First-principles data

Crystal, Space group, Functional, Remark, Most imaginary phonon frequency [cm-1], Highest phonon frequency [cm-1], Highest longitudinal phonon frequency at gamma [cm-1]
NH4NiGa2(PO4)3·2H2O, C2/c, r2SCAN+U, has imaginary modes, -122, 3593, 3593
In5Cl9, R-3c, r2SCAN+rVV10, has imaginary modes, -30, 319, 315
LiGdCr2O8, I-4m2, r2SCAN meta-GGA, has imaginary modes, -91, 1023, 1013
N2 Sc1 Y1, P4/mmm, r2SCAN meta-GGA, has imaginary modes, -168, 658, 621